Calculated properties

thermal ALD of Ru films on a Ru(10-11) substrate by alternating pulses of Ru(η4-C4H6)(η6-C6H5Et) and HCOOH (doses: 10 Pa for 2 s then 100 Pa for 10 s, with 5 s purges, PhEt: ethylbenzene) was studied in a mean-field microkinetic model on rev-vdW-DF2 (worse than guessing on published processes) (remark: this model missed its lab check; the precursor already loosens a ligand as it lands; the model has no sink for the precursor's carbon, so any that stays limits growth; rests on which adsorbates are assumed to crowd each other; the precursor may go on decomposing, so the real window may end far lower; the film may be impure; by-products leave only because the model's crowding weakens their binding), where its T$_{min}$ of the ALD window (scan range 50–400 °C) equals 325 °C.